{"formula": "the gas-phase abstraction Sc(Me-amd)3 + H → Sc(CH3NC(CH2)NCH3)(Me-amd)2 + H2", "case": "Me-amd: N,N'-dimethylacetamidinate", "xc": "ωB97X-D3(BJ)", "q_Sc (Hirshfeld, product 1) [e]": 0.52, "interatomic distance for the second product's new H-H bond [Å]": 0.76, "MBO of the newly formed H–H bond in the second product": 1.00}